When HfZrTiN3 (#44) is calculated with SevenNet-0 (machine-learned potential) (remark: without LO-TO splitting), the highest optical phonon frequency at Γ is 482 cm-1. When CoAl2 (#164) is calculated with MEAM (force field) (remark: doubtful: it relaxed to a cell whose proportions differ from the given one's by over 8%; without LO-TO splitting), the highest optical phonon frequency at Γ is 375 cm-1. When BiSb3Se2Te4 (Cm) is calculated with PET-OMat-S+D3(BJ) (machine-learned potential) (remark: without LO-TO splitting), the highest optical phonon frequency at Γ is 175 cm-1. When SnGeSb2Te5 (Cm) is calculated with MACE-MPA-0 (machine-learned potential) (remark: without LO-TO splitting), the highest optical phonon frequency at Γ is 142 cm-1. When BaSbBr (Fdd2) is calculated with DFT (PBEsol) (remark: without LO-TO splitting), the highest optical phonon frequency at Γ is 113 cm-1. We ran PET-OMat-S (machine-learned potential) on Nb2VSi6 (#21) (remark: without LO-TO splitting) and found that its highest optical phonon frequency at Γ is 416 cm-1. When Cd2HgSeTe2 (#156) is calculated with PET-OMAD-S (machine-learned potential) (remark: without LO-TO splitting), the highest optical phonon frequency at Γ is 165 cm-1. When InGa2Al2As5 (#160) is calculated with PET-OMAD-S (machine-learned potential) (remark: without LO-TO splitting), the highest optical phonon frequency at Γ is 359 cm-1. When Hf3TiC2N2 (P4mm) is calculated with PET-OMAD-S (machine-learned potential) (remark: without LO-TO splitting), the highest optical phonon frequency at Γ is 633 cm-1. We ran DFT-LDA on Ge3Si2C (#44) (remark: without LO-TO splitting) and found that its highest optical phonon frequency at Γ is 785 cm-1. When Fe2CoCu (#47) is calculated with EAM (force field) (remark: without LO-TO splitting), the highest optical phonon frequency at Γ is 284 cm-1. We ran DFT (PBE) on NaAu2CdGe2 (#44) (remark: without LO-TO splitting) and found that its highest optical phonon frequency at Γ is 199 cm-1. When Ti4NbRu5 (#83) is calculated with MACE-MPA-0 (machine-learned potential) (remark: without LO-TO splitting), the highest optical phonon frequency at Γ is 300 cm-1. We ran DFT (PBE) on W3MoSi8 (#65) (remark: without LO-TO splitting) and found that its highest optical phonon frequency at Γ is 433 cm-1. We ran DFT (PBE) on WMoSi4 (#12) (remark: without LO-TO splitting) and found that its highest optical phonon frequency at Γ is 427 cm-1. We ran MEAM (force field) on MnFe6 (C2/m) (remark: without LO-TO splitting) and found that its highest optical phonon frequency at Γ is 284 cm-1. When VFe2Co (#123) is calculated with MACE-MPA-0 (machine-learned potential) (remark: without LO-TO splitting), the highest optical phonon frequency at Γ is 230 cm-1. We ran PET-OMAD-S+D3(BJ) (machine-learned potential) on In5P4Sb (#160) (remark: without LO-TO splitting) and found that its highest optical phonon frequency at Γ is 335 cm-1. When In3GaAlP5 (#160) is calculated with SevenNet-0 (machine-learned potential) (remark: without LO-TO splitting), the highest optical phonon frequency at Γ is 391 cm-1. We ran PET-OMat-S (machine-learned potential) on AuCuSn2 (Imm2) (remark: without LO-TO splitting) and found that its highest optical phonon frequency at Γ is 213 cm-1. We ran PET-OMat-S (machine-learned potential) on PtCu4 (#166) (remark: without LO-TO splitting) and found that its highest optical phonon frequency at Γ is 246 cm-1. We ran MACE-MPA-0+D3(BJ) (machine-learned potential) on YSc2N3 (#71) (remark: without LO-TO splitting) and found that its highest optical phonon frequency at Γ is 557 cm-1. We ran DFT (PBEsol) on FeCoPd (#107) (remark: without LO-TO splitting) and found that its highest optical phonon frequency at Γ is 241 cm-1. When InVC2 (#186) is calculated with DFT (PBEsol) (remark: without LO-TO splitting), the highest optical phonon frequency at Γ is 876 cm-1. When MgZnHF3 (Cmcm) is calculated with PET-MAD-S 1.6 (machine-learned potential) (remark: without LO-TO splitting), the highest optical phonon frequency at Γ is 1625 cm-1. When Co2PtAl (#47) is calculated with PET-OMat-S (machine-learned potential) (remark: without LO-TO splitting), the highest optical phonon frequency at Γ is 311 cm-1. When InGa4As5 (#82) is calculated with DFT (PBEsol) (remark: without LO-TO splitting), the highest optical phonon frequency at Γ is 264 cm-1. We ran MACE-MPA-0 (machine-learned potential) on Hf2CO (#166) (remark: without LO-TO splitting) and found that its highest optical phonon frequency at Γ is 453 cm-1. We ran SevenNet-0 (machine-learned potential) on TiSiO4 (#65) (remark: without LO-TO splitting) and found that its highest optical phonon frequency at Γ is 843 cm-1. When CoPd2Ni (#25) is calculated with MACE-MPA-0 (machine-learned potential) (remark: without LO-TO splitting), the highest optical phonon frequency at Γ is 222 cm-1. We ran PET-OMat-S (machine-learned potential) on Cd5S3SeTe (#160) (remark: without LO-TO splitting) and found that its highest optical phonon frequency at Γ is 275 cm-1. When HfZrSi2 (#31) is calculated with PET-OMAD-S (machine-learned potential) (remark: without LO-TO splitting), the highest optical phonon frequency at Γ is 396 cm-1.